Computed values

Calculations on BaSr₂Zn₄ (100) (Immm) (6.6 Å film) with r2SCAN meta-GGA yield a mean distance to the nearest neighbour of 2.942 Å, a distance between the film's outermost nuclei of 4.423 Å and a shortest distance between two atoms of 2.651 Å.